Computed values

With r²SCAN+rVV10, we obtain for an unsupported 16-cation-layer (110) slab cleaved from ferroelectric o-Hf0.5Zr0.5O2 (Pca21) (polar c axis, layer-by-layer Hf/Zr ordering, no adsorbates) (remark: not checked against measurements; the k-mesh can miss a band edge) a bulk-referenced electron affinity (average of the two surfaces) of 1.58 eV. With one-shot HSE06 on r²SCAN+rVV10 orbitals and geometries, we obtain for a free-standing (010) film of 6 cation layers cut from monoclinic (P21/c) HfO2 (with 2 × (O replaced by 2 F) on each face per 26 Å² cell) (remark: not checked against measurements; the k-mesh can miss a band edge) a bulk-referenced electron affinity (average of the two surfaces) of 4.07 eV. With r²SCAN+rVV10, we obtain for a substrate-free ZrO2 film 8 cation layers thick, cut parallel to the (100) plane of the tetragonal P42/nmc crystal (indexed to lattice parameters 3.6, 3.6 and 5.2 Å, peroxo groups on both faces, from 3 added O per 37 Å² cell on each) (remark: not checked against measurements; it may have no barrier to the lower form; only metastable; the k-mesh can miss a band edge) a bulk-referenced electron affinity (average of the two surfaces) of 2.28 eV.